First-principles data

r2SCAN+rVV10 shifted to the HSE06 gap run on orthorhombic Ag2BiInS4 (Pmn2_1) finished: refractive index extrapolated to infinite wavelength = 2.68, electronic dielectric constant = 7.18, 589 nm refractive index = 3.03, long-wavelength Δn = 0.379, Δn(589 nm) = 0.630, photon energy hν at the 1 per micron onset of direct absorption = 2.30 eV